Crystal; Symmetry; Case; Method; Shortest argon-aluminum distance [Å]; Shortest argon-ruthenium distance [Å]; d(Ar–nearest ideal Al site) [Å]; Jump length λ of the argon atom [Å]
Al₃Ru₂; I4/mmm; interstitial argon (Arᵢ) diffusion, highest saddle point along the three-dimensional migration path, Ar adjacent to 4 Al and 2 Ru; r2SCAN; 2.06; 2.45; 1.38; 2.40